Simulation summary

crystal & case & theory & remark & Ti 2p core-level shift (CLS) referenced to the same atom in the defect-free cell [eV] & initial-state contribution to the Ti 2p core-level shift relative to the same atom without the defect [eV] & final-state relaxation contribution to the Ti 2p BE shift vs. the same atom with no defect [eV] \\
\hline
(010)-oriented monoclinic HfO2 between two (001)-oriented TiN electrodes & Ti atom (bonded to 5 N at 2.05 to 2.13 Å and 1 O at 2.12 Å; bonded to the added O; 2.2 Å into the electrode from the electrode's outer plane) at O on N's site (in the electrode's outer plane) in a stack & PBEsol ΔSCF on r2SCAN geometries & atoms' shifts narrowly missed their lab check; one small model of the interface; the stack has a lower, rebuilt form & 0.10 & 0.14 & -0.04 \\